First-principles data

[DFT-r2SCAN] CCr2Sc2Si2 in C2/m, pressure: 12 GPa: volume = 13.3 Å³ per atom